Computed values

PBEsol ΔSCF on r2SCAN+rVV10 geometries predicts that a C atom (in C9H21HfO3; bonded to H, O and 2 C; one of 3 alike) of the adsorbed product of the step O-H* + Hf(OiPr)4 → O-Hf(OiPr)3* + iPrOH on (101) face of alpha-cristobalite SiO2 carrying 4.9 hydroxyls per square nanometre as single silanols (coverage 0.61 per nm²) (remark: its lab check passed, but had no case like this; the product may have lower forms) has a C 1s binding energy (referenced to the vacuum level of the adsorbate-free surface, calibrated to one measured line) of 291.90 eV.